Simulation summary

Ru substituting for Si at the (011) twin boundary in MnP-type NiSi, 1.51 solute atoms per nm²
functional: r²SCAN
d_min(Ru-Ni): 2.46 Å
d_min(Ru-Si): 2.46 Å
Bader charge of the Ru solute: -0.35 e
segregation-induced normal expansion of the grain boundary, relative to the undecorated boundary: 0.07 Å